Computed values

When a Mo substitutional on Ti (MoTi) in rutile (titania) (charge 0, spin 1, about C2h symmetry, nucleus: Ti with 6 O at 1.93 to 2.00 Å, 3.59 Å from the atom with the most spin, mean of 2 alike) is calculated with DD-PBE0 on HSE06 geometries, the site spin magnetisation (Voronoi-cell integration) is 0.021 electrons. When the band of the skeletal bend at N bonded to two C and two Ru (mixed with the antisymmetric Ru-N stretch of N bonded to two C and two Ru; skeletal bend at Ru bonded to N and 9 Ru; the lower in wavenumber of 2 such; one mode per cell) at the reacting site after the step Ti(NMe2)4 → Ti(NMe2)3* + NMe2* on clean Ru(0001) (1.0 nm² cell) is calculated with r2SCAN+rVV10 (remark: such values missed their lab check in r2SCAN+rVV10; the product may have lower forms), the ω_harm is 410 1/cm and the harmonic frequency with H replaced by D is 364 1/cm. We ran DFT-PBEsol on diffusive transport of ruthenium in the bulk of rhodium (remark: the same calculation in r2SCAN missed its lab check; not relaxed in its magnetic state) and found that its sum of migration energy and any defect formation energy is 4.44 eV. When BeSe (F-43m) (in shear on (111) along [11-2], other stresses relaxed) is calculated with DFT-r2SCAN, the shear modulus G at small strain is 47 GPa. When a Na substitutional on Zn (NaZn) in Zn₃MgSe₄ (#215) (an ordered alloy) is calculated with DD-RSH-CAM (remark: a lower state may be missing; a charge may not be stable; this method missed its lab check), the ε(+1/0) − Ev is 0.35 eV, the donor ionization energy (+1/0) is 3.03 eV, the acceptor ionization energy (0/-1) is 0.51 eV and the Ec − ε(0/-1) is 2.87 eV. When MoS₂ multilayer (6 layers, AbA/BcB/AbA/BcB/CaC/AbA stacking, bottom to top) (sites lettered from the bottom, anions in capitals) is calculated with rev-vdW-DF2 (remark: not checked against measurements), the lattice constant (fixed at the monolayer value) is 3.163 Å, the dipole potential step (upper vacuum relative to lower vacuum) is -190.1 mV and the vertical 2D polarization (up is positive) is -1.683 pC/m. We ran harmonic transition-state theory on optB88-vdW//rev-vdW-DF2 on the reaction CH₄* → CH₃* + H* on Al-terminated D023-ZrAl₃(110) (remark: the same calculation in rev-vdW-DF2 missed its lab check on barriers) and found that its 200 °C forward rate constant, log10(k/s⁻¹) is -3.0, its 300 °C forward rate constant, log10(k/s⁻¹) is -0.6, its 400 °C forward rate constant, log10(k/s⁻¹) is 1.1, its log10 of the site-normalized backward rate constant in s⁻¹ at unit coverages, 300 °C is 1.5 and its log10 of the reaction probability per incident gas molecule at 300 °C is -11.7. We ran B2GP-PLYP-D3(BJ)//ωB97X-D3(BJ) on the gas-phase dissociation W(C2Me2)(CO)5 → W(C2Me2)(CO)4 + CO (C2Me2: 2-butyne) (remark: not checked against measurements) and found that its D_0 is 0.91 eV.